DFT results

IrAsS4 (C2/m), at 600 K by r²SCAN+rVV10 => ω at 50% κph accumulation 69 cm-1, ω at 90% κph accumulation 158 cm-1
alpha-CoI2 (P-3m1), at 300 K by r²SCAN+U+rVV10 => phononic part of the thermal conductivity for heat flow along the crystallographic a axis 2.9 W/(m·K), κ_lat (b axis) 2.9 W/(m·K), κL along c 0.63 W/(m·K)
BaLa2PtO5 (P4/mbm, No. 127), mobile electrons by HSE06+SOC => S at carrier concentration 1e+18 cm⁻³ and T = 600 K -593 μV/K, S at carrier concentration 1e+19 cm⁻³ and T = 600 K -396 μV/K, S at carrier concentration 1e+20 cm⁻³ and T = 600 K -207 μV/K, S at carrier concentration 1e+21 cm⁻³ and T = 600 K -72 μV/K
AgGaTeSe (Cc) by r²SCAN+rVV10 and r²SCAN => maximum thickness-shear electromechanical coupling coefficient k² 1.9 %, thin-film piezo coefficient e31f (max.) 0.25 C m⁻², (e31,f²/ε)_max 0.6 GPa
LiGeBO4 (I-4, No. 82) by r2SCAN => elastic stiffness C16 -3.0 GPa
Mg2ZnS3 (Cc, No. 9), valence-band holes by r²SCAN+SOC => S at carrier concentration 1e+18 cm⁻³ and T = 900 K 796 μV/K, S at carrier concentration 1e+19 cm⁻³ and T = 900 K 598 μV/K, S at carrier concentration 1e+20 cm⁻³ and T = 900 K 400 μV/K, S at carrier concentration 1e+21 cm⁻³ and T = 900 K 206 μV/K
Lu(SeO3)F (P21/m, No. 11), valence-band holes by HSE06+SOC => maximum power factor divided by relaxation time at 300 K 16 ×10¹⁰ W/(m K² s), maximum power factor divided by relaxation time at 600 K 32 ×10¹⁰ W/(m K² s), maximum power factor divided by relaxation time at 900 K 44 ×10¹⁰ W/(m K² s)
Na3Co2SbO6 (C2/m, No. 12) by r²SCAN+U and HSE06 => ωLO,max 640 cm-1
Mg2ZnMnO4 (I-42m, No. 121), 600 K by r²SCAN+U => median mean free path (MFP) of heat-conducting phonons 32 nm, κ-weighted median phonon speed 3.8 km s⁻¹, median τph (heat carriers) 8.6 ps
ReNCl4 (I4, No. 79), 300 K by r²SCAN+rVV10 => constant-volume volumetric heat capacity ρc_v 1.58 MJ/(m³ K)
Ca2ZrTiO6 (P21/c, No. 14), 600 K by r2SCAN => phononic part of the thermal conductivity for heat flow along the crystallographic a axis 2.6 W/(m·K), κ_lat (b axis) 2.6 W/(m·K), κL along c 2.6 W/(m·K)
ordered Hg0.25Zn0.75S (Pmn21, No. 31) by r²SCAN+SOC => undoped Seebeck coefficient at 900 K in the density-of-states scattering model -973 μV/K